First-principles data

MgNiO<sub>2</sub> in P4/mmm, temperature: 300 by Boltzmann equation in r²SCAN+U (remark: without scattering by spins) → smallest principal value of the lattice thermal conductivity tensor at 300 K from the Boltzmann transport equation with r²SCAN+U 42.74 W/m·K